[HSE06] wurtzite MgSe (P63mc), Hf on the Mg site (HfMg), 1 in 24: calculated maximum bandgap in the neighbourhood of the Fermi energy = 3.360 eV, calculated energy gap between occupied and unoccupied states = 0.218 eV, M_tot per cell = 2 Bohr magnetons, maximum atom-resolved spin moment = 1.190 Bohr magnetons; vs expt.: undoped MgSe (zinc blende, F-43m): band gap = 4.05 eV (300 K)
[HSE06] BaNiAuP (100) (P4/nmm), 7.7 Å film (remark: doubtful: it includes the strain energy of another functional's geometry): γ_surf = 0.73 J/m²
[PET-OMat-S (machine-learned potential)] Mg2Pd5Al (100) (Pbam), 5.4 Å film: γ_surf = 1.38 J/m²
[PBEsol] V2Pd9Al (P4/mmm), W on the vanadium site (W_V), 1 in 8: substitutional energy = 0.77 eV
[evGW@r2SCAN] Na3Sr2CaSb2Bi (Amm2): calculated maximum bandgap in the neighbourhood of the Fermi energy = 1.509 eV, calculated energy gap between occupied and unoccupied states = 1.509 eV
[HSE06] MnCo2Al (Fm-3m), (110) surface, 4.0 Å film (remark: doubtful): work function = 4.52 eV
[vdW-DF-cx] Ca2Pt3Zn (R-3m), neutral interstitial N atom (N_i), 24-atom cell, from the pure elements (remark: doubtful: it includes the strain energy of another functional's geometry): energy of formation = 1.20 eV
[PET-OMat-S (machine-learned potential)] BaAuZnGa2 (I-4m2): shear modulus (VRH average) = 13.87 GPa, Young's modulus (Voigt–Reuss–Hill average) = 37.93 GPa, elastic constant C11 = 80.30 GPa, elastic constant C12 = 16.17 GPa, elastic constant C13 = 45.76 GPa, elastic constant C33 = 54.90 GPa
[optB88-vdW] Ti2Ru3Ir3Al4 (Imm2), Rh on the Ir site (RhIr) (next to 6 Al, 4 Ir, 2 Ru and 2 Ti), 1 in 6: density of states within about 0.4 eV of the Fermi energy = 0.271 states/eV per atom
[HSE06] Li2TaBiO6 (R3), Ti on the Ta site (TiTa), 1 in 4 (remark: doubtful: the run may have ended in a false, metastable or unconverged electronic or spin state): calculated maximum bandgap in the neighbourhood of the Fermi energy = 2.413 eV, calculated energy gap between occupied and unoccupied states = 0.000 eV, maximum atom-resolved spin moment = 0.281 Bohr magnetons
[r2SCAN] ordered PtS0.25Se1.25Te0.5 (P1), neutral Pt on the Se site (PtSe) (site 3 of 5), 24-atom cell, from the pure elements (remark: doubtful: it includes the strain energy of another functional's geometry): energy of formation = 0.94 eV
[PBEsol] Au2Sn3 (P63/mmc) (remark: without LO-TO splitting): highest phonon wavenumber at q = 0 (without LO–TO splitting) = 138 cm-1